When Hf<sub>3</sub>Zn<sub>2</sub> (#123) is calculated with optPBE-vdW (remark: doubtful: it includes the strain energy of another functional's geometry), the energy of formation is -0.15 eV per atom.
When Fe<sub>6</sub>GaAl (#123) is calculated with r2SCAN-L, the energy of formation is -0.18 eV per atom.
We ran HSE06 hybrid DFT on Cu2CdSiTe3S (Pc) and found that its energy of formation is -0.37 eV per atom.
We ran PET-OMAD-S (machine-learned potential) on Ti4N3 (I4/mmm) and found that its energy of formation is -1.79 eV per atom.